[rVV10] BiSAt (space group P21/m): volume = 36.6 Å³ per atom